The (103) surface plane of Cu2 Ge2 Y1 (space group I4/mmm, no. 139) (Cu-terminated, with Ge beneath) was studied in DFT-r2SCAN, where its vacuum work function equals 4.1 eV.